DFT results

[r2SCAN+rVV10] orthorhombic (Pca2_1) ZrO2(001) ferroelectric capacitor with W(110) electrodes at zero bias, 8 cation planes thick, bcc W strained to fit the film, abrupt single-domain model, polarization counted from cubic fluorite, planes counted from the interface that the polarization points away from (remark: not checked against measurements): density of states at the Fermi level in cation plane 1 = 0.089 per eV per cation, density of states at the Fermi level in cation plane 2 = 0.0054 per eV per cation, density of states at the Fermi level in cation plane 3 = 0.00025 per eV per cation, density of states at the Fermi level in cation plane 4 = 2e-05 per eV per cation, density of states at the Fermi level in cation plane 5 = 4.7e-05 per eV per cation, density of states at the Fermi level in cation plane 6 = 0.00056 per eV per cation
[r2SCAN+rVV10] (001)-oriented ferroelectric KNbO3 film (P4mm) sandwiched between short-circuited ruthenium-terminated RuAl(001) electrodes, 17 cation layers, KO-terminated, CsCl-type RuAl strained to match the film, abrupt interfaces, single domain, layers numbered from the interface the polarization points away from (remark: not checked against measurements; the electrode is strained by up to 5.8%): density of states at the Fermi level in cation plane 1 = 0.034 per eV per cation, density of states at the Fermi level in cation plane 2 = 0.088 per eV per cation, density of states at the Fermi level in cation plane 3 = 0.0014 per eV per cation, density of states at the Fermi level in cation plane 4 = 0.0088 per eV per cation, density of states at the Fermi level in cation plane 5 = 9.3e-05 per eV per cation, density of states at the Fermi level in cation plane 6 = 0.0017 per eV per cation
[r2SCAN+rVV10] shorted thin-film capacitor of wurtzite-structured Zn0.67Mg0.33O(0001) with N-terminated TaN(111) as top and bottom electrodes, 8 cation layers thick, ordered alloy with zigzag minority-cation chains, rocksalt TaN strained to match the film, abrupt interfaces, single domain, layers numbered from the interface the polarization points away from (remark: not checked against measurements; an electrode reconstructed): density of states at the Fermi level in cation plane 1 = 0.0066 per eV per cation, density of states at the Fermi level in cation plane 2 = 0.0030 per eV per cation, density of states at the Fermi level in cation plane 3 = 0.0031 per eV per cation, density of states at the Fermi level in cation plane 4 = 0.0024 per eV per cation, density of states at the Fermi level in cation plane 5 = 0.0016 per eV per cation, density of states at the Fermi level in cation plane 6 = 0.00085 per eV per cation
[r2SCAN+rVV10] a shorted capacitor of polar (Pca21) Hf0.5Zr0.5O2 (111) between Co(0001) electrodes, 6 cation planes thick, ordered alloy, hcp Co strained to fit the film, abrupt single-domain model, polarization counted from cubic fluorite, planes counted from the interface that the polarization points away from (remark: not checked against measurements): density of states at the Fermi level in cation plane 1 = 0.038 per eV per cation, density of states at the Fermi level in cation plane 2 = 0.0023 per eV per cation, density of states at the Fermi level in cation plane 3 = 0.00013 per eV per cation, density of states at the Fermi level in cation plane 4 = 0.00021 per eV per cation, density of states at the Fermi level in cation plane 5 = 0.0036 per eV per cation, density of states at the Fermi level in cation plane 6 = 0.076 per eV per cation